Computed values

With DFT (r2SCAN), we obtain for the (001) surface of Ti2TcSi6 [C222] a work function of 3.60 eV.
Calculations on a (31-1)-oriented Ag6MgLi3 surface [P21/m, #11] with DFT (r2SCAN) yield a work function of 3.79 eV.
With DFT (r2SCAN), we obtain for a (010)-oriented NiFe2B surface [Pnma, #62] a work function of 3.77 eV.
Calculations on the (013) surface of BaAu2Ga2 [Pnma] with DFT (r2SCAN) yield a work function of 3.25 eV.